crystal; space group; case; theory; result
WReS₂Te₂; P-6m2, hexagonal; external pressure of 1 GPa; r2SCAN+rVV10; density of states within about 0.2 eV of the Fermi energy 0.302 states/eV per atom
NaLiNbSe₂; P3m1, trigonal; -; DFT-PBEsol; density of states within about 0.2 eV of the Fermi energy 0.400 states/eV per atom
Ti4CN3; Pm-3m; at 7.5 GPa; DFT-r2SCAN; density of states within about 0.2 eV of the Fermi energy 0.355 states/eV per atom
VTaC2; R-3m; -; MS2; "density of states within about 0.2 eV of the Fermi energy 0.404 states/eV per atom; mean magnitude of the group velocity on the Fermi surface 5.037 10⁵ m/s"
IrNi3Ge2Si2; Pm; +4.5% biaxial strain in the (100) plane; DFT-PBE; "density of states within about 0.2 eV of the Fermi energy 0.384 states/eV per atom; strain energy per atom 32.34 meV atom⁻¹; mean in-plane stress (negative in compression) 7.684 GPa"
Ti3Bi; P63/mmc; -; AM05; density of states within about 0.2 eV of the Fermi energy 1.589 states/eV per atom
SiGa; I-4m2; -; DFT-PBE; "density of states within about 0.2 eV of the Fermi energy 0.425 states/eV per atom; mean magnitude of the group velocity on the Fermi surface 11.59 10⁵ m/s"
HfTi₃NbN₅; R3m, rhombohedral; biaxially strained by +0.5% in the (0001) plane; DFT-r2SCAN; density of states within about 0.2 eV of the Fermi energy 0.406 states/eV per atom